CdI2-type SiS2 (P-3m1), +2.25% shear strain between [0001] and [11-20] | rMS-RPBEl (remark: doubtful) | direction-averaged hole mass m<sub>h</sub> (harmonic mean) 0.518 m_e
TaMoS<sub>4</sub> (No. 187), -0.5% [0001] uniaxial strain | r2SCAN+rVV10 | cell volume per atom 18.7 Å³ per atom